Crystal	Symmetry	Case	Functional	Remark	Result
Rb2Pt(CN)4	Imma	self-trapped hole	DFT-r2SCAN	-	self-trapping energy E_ST 0.29 eV; energy level above the valence band maximum 0.89 eV; structural distortion energy ΔE_dist 0.60 eV
cubic perovskite barium zirconate	-	self-trapped electron polaron	DFT-r2SCAN	no self-trapped carrier was found	self-trapping energy E_ST 0.00 eV
copper(I) tetrabromoaluminate	P4̄2c	self-trapped electron polaron	r2SCAN+rVV10	no self-trapped carrier was found	self-trapping energy E_ST 0.00 eV
SbAs₃Se₆	P2₁/m	hole trapped by its own lattice distortion	r2SCAN+rVV10	no self-trapped carrier was found	self-trapping energy E_ST 0.00 eV
Al4C2SeS	I-4	self-trapped hole	DFT-r2SCAN	no self-trapped carrier was found	self-trapping energy E_ST 0.00 eV
monoclinic Cu2SiS3	Cc	self-trapped hole	DFT-r2SCAN	no self-trapped carrier was found	self-trapping energy E_ST 0.00 eV
SrCa₂P₂	P3̄m1	hole trapped by its own lattice distortion	r2SCAN+rVV10	no self-trapped carrier was found	self-trapping energy E_ST 0.00 eV
Ga3AlO6	R-3	self-trapped electron	DFT-r2SCAN	no self-trapped carrier was found	self-trapping energy E_ST 0.00 eV
Sr₃CaHf₄O₁₂	Pm	hole trapped by its own lattice distortion	DFT-r2SCAN	-	self-trapping energy E_ST 0.63 eV; energy level above the valence band maximum 1.75 eV; structural distortion energy ΔE_dist 1.12 eV; activation energy for hopping 0.33 eV
Sc(TeO₃)F	Pnna	hole trapped by its own lattice distortion	DFT-r2SCAN	-	self-trapping energy E_ST 0.59 eV; energy level above the valence band maximum 1.81 eV; structural distortion energy ΔE_dist 1.22 eV; activation energy for hopping 0.13 eV
C4H2Cl2N4O2	C2/c	self-trapped electron	r2SCAN+rVV10	-	self-trapping energy E_ST 0.31 eV; level depth from the CBM (E_CBM − E) 0.72 eV; structural distortion energy ΔE_dist 0.41 eV; activation energy for hopping 0.14 eV
Ba2BiSbO6	C2/m	self-trapped hole	DFT-r2SCAN	no self-trapped carrier was found	self-trapping energy E_ST 0.00 eV
K4GeSe4	P-43n	self-trapped electron	r2SCAN+rVV10	-	self-trapping energy E_ST 0.49 eV; level depth from the CBM (E_CBM − E) 1.29 eV; structural distortion energy ΔE_dist 0.80 eV; activation energy for hopping 0.33 eV
B4 magnesium selenide	-	self-trapped electron polaron	r2SCAN+rVV10	no self-trapped carrier was found	self-trapping energy E_ST 0.00 eV
GeSiSe₃	C2/m	hole trapped by its own lattice distortion	r2SCAN+rVV10	no self-trapped carrier was found	self-trapping energy E_ST 0.00 eV
Ba₃Al(BO₃)₃	R3̄	hole trapped by its own lattice distortion	DFT-r2SCAN	-	self-trapping energy E_ST 0.76 eV; energy level above the valence band maximum 1.95 eV; structural distortion energy ΔE_dist 1.19 eV